DFT results

r2SCAN+rVV10 gives HfO2 with the monoclinic P21/c structure, Gd acceptors on 6.25% of the cation sublattice, O-site vacancies (1.56%) providing charge compensation (clamped to the polar phase's (001) plane at -1% biaxial strain, in its own lowest orientation, one quasi-random Hf30Gd2O63 cell) an effective coordination number of Gd of 6.7, a mean bond length of Gd of 2.277 Å, an effective coordination number of Hf of 6.6, a mean bond length of Hf of 2.113 Å, an effective coordination number of O of 3.4 and a mean bond length of O of 2.119 Å.
r2SCAN+rVV10 predicts that nonpolar orthorhombic Pbcn HfO2 co-doped with 12.5 cat.% Gd and 6.25 cat.% Ti and charge-compensated by vacancies on 3.12% of the oxygen sites (stress-free, one quasi-random Hf26Gd4Ti2O62 cell) has an effective coordination number of Gd of 5.9, a mean bond length of Gd of 2.290 Å, an effective coordination number of Hf of 5.6, a mean bond length of Hf of 2.074 Å, an effective coordination number of Ti of 4.5 and a mean bond length of Ti of 1.903 Å.
r2SCAN+rVV10 gives Gd/Nb-codoped ZrO2 in the antipolar Pbca phase, 3.12 cation% Gd and 3.12 cation% Nb (stress-free, one quasi-random Zr30GdNbO64 cell) an effective coordination number of Gd of 6.9, a mean bond length of Gd of 2.295 Å, an effective coordination number of Zr of 6.8, a mean bond length of Zr of 2.150 Å, an effective coordination number of Nb of 6.6 and a mean bond length of Nb of 2.051 Å.
r2SCAN+rVV10 gives m-HfO2 (space group P21/c) with substitutional Gd at 6.25% and Si at 3.12% of cation sites plus charge-compensating vacancies at 1.56% of O sites (stress-free, one quasi-random Hf29Gd2SiO63 cell) an effective coordination number of Gd of 6.6, a mean bond length of Gd of 2.274 Å, an effective coordination number of Hf of 6.5, a mean bond length of Hf of 2.119 Å, an effective coordination number of Si of 4.0 and a mean bond length of Si of 1.677 Å.
r2SCAN+rVV10 gives monoclinic (P21/c) Hf0.5Zr0.5O2 with Gd on 12.5% of the cation sites, Ge on 6.25% of the cation sites and compensating vacancies on 3.12% of the O sites (stress-free, one quasi-random Hf13Zr13Gd4Ge2O62 cell) an effective coordination number of Gd of 6.3, a mean bond length of Gd of 2.286 Å, an effective coordination number of Hf of 6.4, a mean bond length of Hf of 2.116 Å, an effective coordination number of Zr of 6.5 and a mean bond length of Zr of 2.137 Å.
r2SCAN+rVV10 gives Hf0.5Zr0.5O2:Gd,F (Pbcn, Gd cation fraction 6.25%, F anion fraction 3.12%) (stress-free, one quasi-random Hf15Zr15Gd2O62F2 cell) an effective coordination number of Gd of 5.9, a mean bond length of Gd of 2.271 Å, an effective coordination number of Hf of 5.8, a mean bond length of Hf of 2.083 Å, an effective coordination number of Zr of 5.7 and a mean bond length of Zr of 2.092 Å.
r2SCAN+rVV10 gives polar Pca2₁ ZrO2 containing Gd on 6.25% of cation sites together with compensating O-site vacancies on 1.56% of O sites (clamped to the polar phase's (111) plane at -2% biaxial strain, in its own lowest orientation, one quasi-random Zr30Gd2O63 cell) (remark: the best-oriented polar phase is strongly distorted) an effective coordination number of Gd of 7.5, a mean bond length of Gd of 2.344 Å, an effective coordination number of Zr of 6.6, a mean bond length of Zr of 2.136 Å, an effective coordination number of O of 3.4 and a mean bond length of O of 2.145 Å.
r2SCAN+rVV10 predicts that Gd/Nb co-doped tetragonal ZrO2 (P42/nmc) with 6.25% Gd and 6.25% Nb on the cation sites (stress-free, one quasi-random Zr28Gd2Nb2O64 cell) has an effective coordination number of Gd of 7.8, a mean bond length of Gd of 2.338 Å, an effective coordination number of Zr of 6.7, a mean bond length of Zr of 2.154 Å, an effective coordination number of Nb of 4.3 and a mean bond length of Nb of 1.923 Å.
r2SCAN+rVV10 gives charge-compensated Gd/Sc co-doped polar orthorhombic HfO2 (Pca2_1) with Gd on 6.25% and Sc on 6.25% of cation sites and vacancies on 3.12% of O sites (stress-free, one quasi-random Hf28Gd2Sc2O62 cell) an effective coordination number of Gd of 6.6, a mean bond length of Gd of 2.308 Å, an effective coordination number of Hf of 6.6, a mean bond length of Hf of 2.125 Å, an effective coordination number of Sc of 6.2 and a mean bond length of Sc of 2.122 Å.
r2SCAN+rVV10 gives t-ZrO2:Gd (P42/nmc) with 12.5% Gd on the cation sublattice and 3.12% charge-compensating V_O on the O sublattice (clamped to the polar phase's (111) plane at +2% biaxial strain, in its own lowest orientation, one quasi-random Zr28Gd4O62 cell) (remark: the tetragonal cell is distorted, and is tetragonal only on average) an effective coordination number of Gd of 7.6, a mean bond length of Gd of 2.376 Å, an effective coordination number of Zr of 6.5, a mean bond length of Zr of 2.153 Å, an effective coordination number of O of 3.4 and a mean bond length of O of 2.173 Å.
r2SCAN+rVV10 gives m-HfO2 (space group P21/c) with substitutional Gd at 6.25% and Ti at 3.12% of cation sites plus charge-compensating vacancies at 1.56% of O sites (stress-free, one quasi-random Hf29Gd2TiO63 cell) an effective coordination number of Gd of 6.7, a mean bond length of Gd of 2.283 Å, an effective coordination number of Hf of 6.6, a mean bond length of Hf of 2.124 Å, an effective coordination number of Ti of 5.3 and a mean bond length of Ti of 1.968 Å.
r2SCAN+rVV10 gives vacancy-compensated antipolar Pbca-ZrO2 (12.5 cation% Gd, 6.25 cation% Ce, 3.12% of O sites vacant) (stress-free, one quasi-random Zr26Gd4Ce2O62 cell) (remark: the antipolar phase is strongly distorted) an effective coordination number of Gd of 6.8, a mean bond length of Gd of 2.330 Å, an effective coordination number of Zr of 6.7, a mean bond length of Zr of 2.148 Å, an effective coordination number of Ce of 7.2 and a mean bond length of Ce of 2.311 Å.
r2SCAN+rVV10 predicts that Pca2₁ Hf0.5Zr0.5O2 with Gd on 3.12% and Ta on 3.12% of the cation sites (stress-free, one quasi-random Hf15Zr15GdTaO64 cell) has an effective coordination number of Gd of 6.8, a mean bond length of Gd of 2.286 Å, an effective coordination number of Hf of 6.8, a mean bond length of Hf of 2.134 Å, an effective coordination number of Zr of 6.7 and a mean bond length of Zr of 2.145 Å.
r2SCAN+rVV10 gives polar orthorhombic (Pca21) Hf0.5Zr0.5O2 with Gd on 6.25% of the cation sites, Ga on 6.25% of the cation sites and compensating vacancies on 3.12% of the O sites (stress-free, one quasi-random Hf14Zr14Gd2Ga2O62 cell) an effective coordination number of Gd of 6.8, a mean bond length of Gd of 2.311 Å, an effective coordination number of Hf of 6.5, a mean bond length of Hf of 2.123 Å, an effective coordination number of Zr of 6.6 and a mean bond length of Zr of 2.137 Å.
r2SCAN+rVV10 gives tetragonal Hf0.5Zr0.5O2 in P42/nmc with Gd at 12.5% and Ce at 6.25% of the cation sites and O vacancies at 3.12% of the O sites for charge neutrality (stress-free, one quasi-random Hf13Zr13Gd4Ce2O62 cell) (remark: the tetragonal cell is distorted, and is tetragonal only on average; nearer to cubic than to tetragonal) an effective coordination number of Gd of 7.7, a mean bond length of Gd of 2.351 Å, an effective coordination number of Hf of 6.7, a mean bond length of Hf of 2.134 Å, an effective coordination number of Zr of 7.0 and a mean bond length of Zr of 2.169 Å.
r2SCAN+rVV10 gives polar Pca2₁ Hf0.5Zr0.5O2 containing Gd on 6.25% of cation sites together with compensating O-site vacancies on 1.56% of O sites (clamped to the polar phase's (001) plane at 0% biaxial strain, in its own lowest orientation, one quasi-random Hf15Zr15Gd2O63 cell) an effective coordination number of Gd of 6.4, a mean bond length of Gd of 2.294 Å, an effective coordination number of Hf of 6.7, a mean bond length of Hf of 2.131 Å, an effective coordination number of Zr of 6.6 and a mean bond length of Zr of 2.142 Å.
r2SCAN+rVV10 predicts that Pca2₁ ZrO2 with 6.25% Gd on cation sites and 3.12% F on anion sites (stress-free, one quasi-random Zr30Gd2O62F2 cell) has an effective coordination number of Gd of 6.9, a mean bond length of Gd of 2.289 Å, an effective coordination number of Zr of 6.7, a mean bond length of Zr of 2.147 Å, an effective coordination number of O of 3.4 and a mean bond length of O of 2.150 Å.
r2SCAN+rVV10 predicts that m-Hf0.5Zr0.5O2 (space group P21/c) with substitutional Gd at 6.25% and Ge at 3.12% of cation sites plus charge-compensating vacancies at 1.56% of O sites (stress-free, one quasi-random Zr15Hf14Gd2GeO63 cell) has an effective coordination number of Gd of 6.6, a mean bond length of Gd of 2.286 Å, an effective coordination number of Hf of 6.6, a mean bond length of Hf of 2.123 Å, an effective coordination number of Zr of 6.6 and a mean bond length of Zr of 2.139 Å.
r2SCAN+rVV10 gives tetragonal (P42/nmc) HfO2 with Gd on 12.5% of the cation sites and compensating vacancies on 3.12% of the O sites (clamped to the polar phase's (111) plane at -2% biaxial strain, in its own lowest orientation, one quasi-random Hf28Gd4O62 cell) (remark: the tetragonal cell is distorted, and is tetragonal only on average) an effective coordination number of Gd of 7.7, a mean bond length of Gd of 2.353 Å, an effective coordination number of Hf of 6.7, a mean bond length of Hf of 2.129 Å, an effective coordination number of O of 3.5 and a mean bond length of O of 2.149 Å.
r2SCAN+rVV10 gives monoclinic (P21/c) ZrO2 with Gd on 6.25% of the cation sites and compensating vacancies on 1.56% of the O sites (stress-free, one quasi-random Zr30Gd2O63 cell) an effective coordination number of Gd of 6.8, a mean bond length of Gd of 2.298 Å, an effective coordination number of Zr of 6.6, a mean bond length of Zr of 2.139 Å, an effective coordination number of O of 3.4 and a mean bond length of O of 2.146 Å.
r2SCAN+rVV10 predicts that Gd/Ta co-doped tetragonal HfO2 (P42/nmc) with 6.25% Gd and 6.25% Ta on the cation sites (stress-free, one quasi-random Hf28Gd2Ta2O64 cell) (remark: the tetragonal cell is distorted, and is tetragonal only on average) has an effective coordination number of Gd of 7.7, a mean bond length of Gd of 2.337 Å, an effective coordination number of Hf of 6.6, a mean bond length of Hf of 2.134 Å, an effective coordination number of Ta of 5.3 and a mean bond length of Ta of 1.975 Å.
r2SCAN+rVV10 predicts that tetragonal (P42/nmc) Hf0.5Zr0.5O2 with Gd on 6.25% of the cation sites and Ta on 6.25% of the cation sites (stress-free, one quasi-random Hf14Zr14Gd2Ta2O64 cell) has an effective coordination number of Gd of 7.8, a mean bond length of Gd of 2.336 Å, an effective coordination number of Hf of 6.5, a mean bond length of Hf of 2.133 Å, an effective coordination number of Zr of 6.7 and a mean bond length of Zr of 2.155 Å.
r2SCAN+rVV10 gives vacancy-compensated antipolar Pbca-ZrO2 (12.5 cation% Gd, 6.25 cation% Ge, 3.12% of O sites vacant) (stress-free, one quasi-random Zr26Gd4Ge2O62 cell) an effective coordination number of Gd of 7.0, a mean bond length of Gd of 2.317 Å, an effective coordination number of Zr of 6.5, a mean bond length of Zr of 2.141 Å, an effective coordination number of Ge of 4.9 and a mean bond length of Ge of 1.858 Å.
r2SCAN+rVV10 gives polar orthorhombic (Pca21) HfO2 with Gd on 3.12% of the cation sites and Nb on 3.12% of the cation sites (stress-free, one quasi-random Hf30GdNbO64 cell) an effective coordination number of Gd of 6.8, a mean bond length of Gd of 2.283 Å, an effective coordination number of Hf of 6.8, a mean bond length of Hf of 2.132 Å, an effective coordination number of Nb of 6.5 and a mean bond length of Nb of 2.046 Å.